Computed values

## AsBiLa2 [R-3m]
optB88-vdW results
density of states within about 0.2 eV of the Fermi level: 0.161 states/eV per atom
mean Fermi velocity: 4.504 10⁵ m/s

## AlZr3 [P-6m2], on the lattice of MgZr3
HSE06 results
calculated band gap: 0.00 eV
measured: unstrained AlZr3 (Pm-3m): band gap = 0 eV (a metal, no gap)

## AlAs2In2N [P3m1]
PBEsol results
lowest optical phonon at the zone centre (negative if imaginary): 45.10 cm⁻¹

## NbO8Zr3 [P-43m]
r2SCAN results
formation energy: -3.41 eV/atom